Calculated properties

[r2SCAN+rVV10] Au_3 on F-terminated TiN(111), F filling every site of the next N layer (remark: an idealized termination; this method missed its lab check; reactions weren't searched for, so a lower one may exist): energy of a surface-bond-breaking form relative to the ground-state intact form = -0.15 eV
[r2SCAN+rVV10] supported Pd_6 cluster on 1L PtSe2 (1T polytype) (remark: this method missed its lab check; reactions weren't searched for, so a lower one may exist): energy of a surface-bond-breaking form relative to the ground-state intact form = -2.65 eV
[r2SCAN+rVV10] Fe_4/GaN(10-10) (clean surface) (remark: this method missed its lab check; reactions weren't searched for, so a lower one may exist): energy of a surface-bond-breaking form relative to the ground-state intact form = -0.54 eV
[r2SCAN+rVV10] W4 adsorbed on the α-cristobalite SiO2(101) surface with 4.9 Si-H groups per nm² (remark: this method missed its lab check; reactions weren't searched for, so a lower one may exist): energy of a surface-bond-breaking form relative to the ground-state intact form = -3.65 eV
[r2SCAN+rVV10] 4-atom rhenium nucleus on the surface of monolayer MoTe2 (remark: this method missed its lab check; reactions weren't searched for, so a lower one may exist): energy of a surface-bond-breaking form relative to the ground-state intact form = -9.03 eV
[r2SCAN+rVV10] Pt_5 on Si(111) terminated with 1 ML CH3, counted as one CH3 per top Si atom (remark: this method missed its lab check; reactions weren't searched for, so a lower one may exist): energy of a surface-bond-breaking form relative to the ground-state intact form = -7.51 eV
[r2SCAN+rVV10] a 6-atom Mn cluster on bare C54-TiSi2(001) (remark: the thin slab distorts; the surface is metastable, as it has a lower form; this method missed its lab check; reactions weren't searched for, so a lower one may exist): energy of a surface-bond-breaking form relative to the ground-state intact form = -2.25 eV
[r2SCAN+rVV10] a 3-atom Ni cluster on W(110), with half a layer of O in threefold hollows (2×1) (remark: this method missed its lab check; reactions weren't searched for, so a lower one may exist): energy of a surface-bond-breaking form relative to the ground-state intact form = 0.28 eV